DFT results

crystal  space group  functional  result
Ge4TeSe3  P63mc  r²SCAN+rVV10  heat of formation -0.19 eV per atom
hexagonal InTa3Si6N12  P-62m, no. 189  r²SCAN+rVV10, for its lowest face  surface energy γ 0.18 J/m2; WF 3.32 eV